Simulation summary

According to HSE06+D3(BJ), BrINbS2 (space group P-1) (remark: doubtful) has a harmonic average of the effective mass of holes over crystal directions of 1.530 m0. According to AM05, ordered Zr0.75Ti0.25Se2 (space group Cm) (remark: doubtful: the gap is so narrow that the bands may be inverted) has a harmonic average of the effective mass of holes over crystal directions of 0.245 m0. According to HLE17, Hg2Pb3Se5 (space group R3m) has a harmonic average of the effective mass of holes over crystal directions of 0.747 m0. At the DFT (r2SCAN) level, Hg3Pb2Te5 (space group I-4m2) shows a harmonic average of the effective mass of holes over crystal directions of 0.588 m0. According to vdW-DF-cx, Cd2YAsO6 (space group R3) has a harmonic average of the effective mass of holes over crystal directions of 2.853 m0. At the TASK level, CuLa2LiO2S2 (space group P-4m2) (remark: doubtful) shows a harmonic average of the effective mass of holes over crystal directions of 0.992 m0. According to mBEEF, ordered AgCd0.5Zn1.5Al0.5Ga0.5S4 (space group P1) has a harmonic average of the effective mass of holes over crystal directions of 0.674 m0. At the DFT-LDA level, AsO5Ta (space group P4/nmm) (remark: doubtful) shows a harmonic average of the effective mass of holes over crystal directions of 2.548 m0. According to DFT (PBEsol), Na2S3SeSnZn (space group Cm) (remark: doubtful) has a harmonic average of the effective mass of holes over crystal directions of 1.284 m0. At the DFT (PBEsol) level, Al2BGaN4 (space group R3m) shows a harmonic average of the effective mass of holes over crystal directions of 0.631 m0, an isotropic shear modulus μ (Hill approximation) of 92.78 GPa, a VRH-averaged elastic modulus E of 243.7 GPa, an elastic constant C11 of 322.1 GPa and an elastic constant C12 of 198.8 GPa. At the DFT (r2SCAN) level, ordered Hg0.25Mg0.75Se0.25Te0.75 (space group Amm2) shows a harmonic average of the effective mass of holes over crystal directions of 0.341 m0 and a largest normal-mode wavenumber at the simulation cell's Brillouin-zone center of 290.1 cm⁻¹. At the DFT (r2SCAN) level, As2BaBi (space group C2/m) (remark: doubtful: the gap is so narrow that the bands may be inverted) shows a harmonic average of the effective mass of holes over crystal directions of 0.772 m0. According to PBEsol+D3(BJ), BrF2Rb (space group R-3m) has a harmonic average of the effective mass of holes over crystal directions of 2.446 m0. According to r2SCAN+D4, GaSBr (space group Pmn21) (remark: doubtful) has a harmonic average of the effective mass of holes over crystal directions of 1.210 m0. According to DFT (r2SCAN), Cs2FH2I3 (space group Fmm2) (remark: doubtful) has a harmonic average of the effective mass of holes over crystal directions of 0.860 m0. At the MS-B86bl level, AsMg2N3 (space group Cmc2_1) shows a harmonic average of the effective mass of holes over crystal directions of 1.334 m0. At the LDA+U level, GeNiO6Pt (space group Cm) (remark: doubtful) shows a harmonic average of the effective mass of holes over crystal directions of 2.888 m0. At the HLE17 level, ordered Mg0.4Hg0.4Zn0.2S (space group R3m) shows a harmonic average of the effective mass of holes over crystal directions of 0.575 m0. At the DFT (PBEsol) level, KAgZn3O4 (space group Cm) (remark: doubtful) shows a harmonic average of the effective mass of holes over crystal directions of 0.548 m0. At the DFT (PBEsol) level, O4Sc2Zn (space group R3m) shows a harmonic average of the effective mass of holes over crystal directions of 1.032 m0, an isotropic shear modulus μ (Hill approximation) of 57.82 GPa, a VRH-averaged elastic modulus E of 155.1 GPa, an elastic constant C11 of 265.4 GPa and an elastic constant C12 of 161.4 GPa. At the HISS level, LaBr2Cl (space group Cmcm) (remark: doubtful) shows a harmonic average of the effective mass of holes over crystal directions of 0.833 m0. At the hybrid DFT (HSE06) level, Br6Fr2KY (space group Fm-3m) (remark: doubtful) shows a harmonic average of the effective mass of holes over crystal directions of 1.837 m0. According to vdW-DF-cx, ZnSiN2 (space group R3m) has a harmonic average of the effective mass of holes over crystal directions of 0.573 m0. According to PBEsol+D3(BJ), CdSe4SnZn (space group I-4) has a harmonic average of the effective mass of holes over crystal directions of 0.189 m0.